Computed values

ZrGa2-type TiAl2
functional: DFT (PBEsol)
Debye temperature from elastic constants: 641.4 K

AlBP2 (space group R3m)
functional: DFT (PBEsol)
Debye temperature from elastic constants: 689.6 K

AlBAs2 (space group P-4m2)
functional: PET-OMAD-S (machine-learned potential)
Debye temperature from elastic constants: 440.0 K

Ru2Rh (space group #164)
functional: DFT (PBEsol)
Debye temperature from elastic constants: 559.2 K

beta-cristobalite SiO2 (space group I-42d)
functional: PET-OMAD-S (machine-learned potential)
Debye temperature from elastic constants: 479.2 K
experiment: SiO2 (quartz, P3121): Debye temperature 570 K (298 K, from elastic constants, from room-temperature elastic constants)

NbAgCuAl (space group #99)
functional: DFT (PBEsol)
Debye temperature from elastic constants: 386.5 K

Al2Mo (space group #123)
functional: PET-OMAD-S (machine-learned potential)
Debye temperature from elastic constants: 435.9 K

HfMoN (space group #156)
functional: DFT (PBEsol)
Debye temperature from elastic constants: 457.0 K

IrRhAl2 (space group #123), 1/1 superlattice
functional: DFT (PBEsol)
Debye temperature from elastic constants: 436.8 K

Ir
functional: r2SCAN meta-GGA
Debye temperature from elastic constants: 448.5 K
experiment: Debye temperature 420 K (low-temperature value)

Cs3KH4 (space group Pm-3m)
functional: PET-OMAD-S (machine-learned potential)
Debye temperature from elastic constants: 168.9 K

NbVCN (space group #156)
functional: DFT (PBEsol)
Debye temperature from elastic constants: 767.5 K

Rb3AgBr4 (space group Pm-3m)
functional: DFT (PBE)
Debye temperature from elastic constants: 133.8 K

WGeTa (space group #107)
functional: DFT (PBEsol)
Debye temperature from elastic constants: 306.7 K

Al2PSb (space group #160)
functional: DFT (PBEsol)
Debye temperature from elastic constants: 359.6 K

MoCoCu2 (space group #99)
functional: DFT (PBEsol)
Debye temperature from elastic constants: 432.2 K

YGa2 (space group #191)
functional: DFT (PBEsol)
Debye temperature from elastic constants: 370.1 K

ZrTaCN (space group P3m1)
functional: DFT (PBEsol)
Debye temperature from elastic constants: 579.8 K

HfZrC (space group #160)
functional: DFT (PBEsol)
Debye temperature from elastic constants: 368.5 K

TiVCN (space group #156)
functional: r2SCAN meta-GGA
Debye temperature from elastic constants: 819.8 K

Ba3CdO4 (space group Pm-3m)
functional: PET-OMAD-S (machine-learned potential)
Debye temperature from elastic constants: 316.1 K

CdAlGaS4 (space group #82)
functional: PET-OMAD-S (machine-learned potential)
Debye temperature from elastic constants: 298.7 K

AuCuGe2 (space group P-3m1)
functional: DFT (PBEsol)
Debye temperature from elastic constants: 225.9 K

LaScO3 (space group #187)
functional: DFT-LDA
Debye temperature from elastic constants: 391.0 K

hcp Mg
functional: DFT (PBEsol)
Debye temperature from elastic constants: 394.3 K
experiment: Debye temperature 330 K (hexagonal)

MoRhAl2 (space group #123)
functional: r2SCAN meta-GGA
Debye temperature from elastic constants: 505.7 K

TaWTiRu (space group #216), in the TaWMoRu lattice
functional: DFT (PBEsol)
Debye temperature from elastic constants: 326.4 K

TaSiC2 (space group #160)
functional: DFT (PBEsol)
Debye temperature from elastic constants: 493.9 K

rock-salt ZnO (space group #225)
functional: PET-OMAD-S (machine-learned potential)
Debye temperature from elastic constants: 500.2 K
experiment: ZnO (wurtzite, P63mc): Debye temperature 416 K (extrapolated to 0 K)

TiAl3-type InPd3 (space group I4/mmm)
functional: DFT (PBEsol)
Debye temperature from elastic constants: 286.1 K

Cd2ZnSeTe2 (space group #119)
functional: DFT (PBEsol)
Debye temperature from elastic constants: 186.0 K

NiCoSi2 (space group P4/mmm)
functional: DFT (PBEsol)
Debye temperature from elastic constants: 395.1 K